Crystal  Symmetry  System  Method  Result
N2SeZr2  P63/mmc, hexagonal  (0001) in-plane biaxial strain of +1%  AM05  energy relative to the unstrained cell 2.854 meV/atom; mean in-plane stress, positive in tension 3.154 GPa
cobalt digermanide  Cmce, orthorhombic  (100) in-plane biaxial strain of +3%  PET-MAD-S 1.6 (machine-learned potential)  energy relative to the unstrained cell 17.03 meV/atom; mean in-plane stress, positive in tension 6.304 GPa
ordered Hg0.4Zn0.6S0.2Se0.8  R3m, rhombohedral  (11-20) in-plane biaxial strain of +1.2%  r2SCAN meta-GGA  energy relative to the unstrained cell 2.286 meV/atom; mean in-plane stress, positive in tension 1.237 GPa
PbSSeSn  P2/m, monoclinic  (010) in-plane biaxial strain of +0.8%  HSE06 hybrid DFT  energy relative to the unstrained cell 1.567 meV/atom; mean in-plane stress, positive in tension 1.050 GPa
trigonal selenium  -  (0001) in-plane biaxial strain of +1.5%  r²SCAN+D3(BJ)  energy relative to the unstrained cell 0.538 meV/atom; mean in-plane stress, positive in tension 0.275 GPa
Cu2SnS3  Cc  +1% uniaxial strain along [001]  N12  energy relative to the unstrained cell 0.375 meV/atom; uniaxial stress, positive in tension 0.826 GPa
ordered Mg0.4Cd0.6S0.8Se0.2  Imm2, orthorhombic  (001) in-plane biaxial strain of +0.75%  GGA-PBEsol  energy relative to the unstrained cell 0.390 meV/atom; mean in-plane stress, positive in tension 0.338 GPa
ordered Sn0.125Si0.875  P3m1, trigonal  (0001) in-plane biaxial strain of +1.2%  GFN1-xTB (tight binding)  energy relative to the unstrained cell 3.027 meV/atom; mean in-plane stress, positive in tension 1.804 GPa
ordered Mg0.5Zn0.5Te  P-4m2, tetragonal  (001) in-plane biaxial strain of -0.75%  DFT-LDA  energy relative to the unstrained cell 0.579 meV/atom; mean in-plane stress, positive in tension -0.417 GPa
rutile stannic oxide  -  (110) in-plane biaxial strain of +3.6%  PET-OMAD-S (machine-learned potential)  energy relative to the unstrained cell 43.16 meV/atom; mean in-plane stress, positive in tension 14.62 GPa
α-PbO2-type germania  -  (001) in-plane biaxial strain of -1.5%  rigid-ion Morse (force field)  energy relative to the unstrained cell 6.421 meV/atom; mean in-plane stress, positive in tension -7.608 GPa
ordered AgSn0.5Ge0.5Br3  R3, rhombohedral  [0001] axis strained uniaxially by -1.5%  GGA-PBEsol  energy relative to the unstrained cell 0.274 meV/atom; uniaxial stress, positive in tension -0.203 GPa